DFT results

r2SCAN+SOC predicts that the Nb$_{3}$Ta$_{4}$(0001) surface (R$\bar{3}$m) (film thickness 19.8 Å) has a surface energy of 2.88 J/m2.
PBEsol gives a tin substitutional on arsenic in Ir$_{2}$SrAs$_{2}$ (I4/mmm) (1 of 10 replaced) a substitution energy of 0.51 eV.
r2SCAN+SOC gives the (100) surface of ZrAuCu (I4mm) (8.5 Å film) (remark: doubtful: it includes the strain energy of another functional's geometry) a surface energy of 1.94 J/m2.
r2SCAN predicts that the SnZnO$_{3}$(010) surface (Pnc2) (film thickness 15.6 Å) has an electron affinity of 4.69 eV.
PBEsol gives Pb substituting for Si (next to 4 Mn and 1 Si) in MnFeSi4 (P4/mmm) (1 in 36) a density of states within about 0.4 eV of the Fermi level of 0.529 states/eV per atom, a spin polarisation near the Fermi level of -7.64 % and a largest spin moment on one atom of 0.423 μB.
r2SCAN-L gives a cobalt substitutional on manganese in MnCa$_{2}$SbO$_{6}$ (P2$_{1}$/m) (1 of 4 replaced) (remark: not the ground state) a net spin moment of the cell of 14 μB and a largest spin moment on one atom of 3.476 μB.
PBEsol predicts that the Ni$_{3}$PtSi$_{4}$(010) surface (P2$_{1}$/m) (film thickness 8.5 Å) has a computed band gap of 0.00 eV.
r2SCAN gives the YTe$_{2}$(100) surface (P4/nmm) (film thickness 11.0 Å) a work function of 5.53 eV.
LDA gives AuFe$_{4}$V (F$\bar{4}$3m) (remark: doubtful) a density of states within about 0.4 eV of the Fermi level of 0.826 states/eV per atom, a spin polarisation near the Fermi level of -9.59 % and a largest spin moment on one atom of 1.691 μB.
LDA predicts that HfSeTe (Cm) has a density of states within about 0.2 eV of the Fermi level of 0.183 states/eV per atom.
HSEsol+SOC predicts that the (001) surface of Mg8Bi (I4/mmm) (8.9 Å film) has a work function of 3.78 eV.
HSE06 predicts that the Pd$_{3}$Ta(10$\bar{1}$0) surface (P6$_{3}$/mmc) (film thickness 14.2 Å) has a work function of 4.76 eV.
AM05 predicts that a neutral hydrogen interstitial defect in Al$_{3}$In$_{2}$PdY$_{3}$ (P31m) (27 atoms/cell) has a density of states within about 0.4 eV of the Fermi level of 0.355 states/eV per atom.
MS-PBEl gives neutral copper on the sulfur site in Bi$_{2}$Cu$_{2}$LaS$_{2}$O$_{4}$ (I4/mmm) (33 atoms/cell) a density of states within about 0.4 eV of the Fermi level of 0.325 states/eV per atom.
r2SCAN gives a bromine substitutional on selenium in a sheet of Bi$_{2}$S$_{2}$Se (1 of 7 replaced) a substitution energy of 0.24 eV.
vdW-DF2 predicts that MoPd7 (Fmmm) has a density of states within about 0.4 eV of the Fermi level of 1.007 states/eV per atom.